DFT results

compound & system & theory & remark & IR band intensity per simulation cell (electric field along the surface normal) [km/mol] \\
\hline
α-cristobalite SiO2(101) slab bearing 4.9 single silanols (≡Si-OH) per square nanometer of surface & band of the antisymmetric Si-O stretch of O bonded to two Si (one mode per cell) at the reacting site after the step O-H* + SiMe3Cl → O-SiMe2Cl* + CH4, 1.6 nm² per periodic cell & rev-vdW-DF2 & not checked against measurements; the product may have lower forms & 320 \\